DFT results

RaIn4S7 (Pc) by DFT (r2SCAN) => K_0 25 GPa
Rb2WO2F4 (Cm) by DFT (r2SCAN) => cell volume per atom 16.7 Å³/atom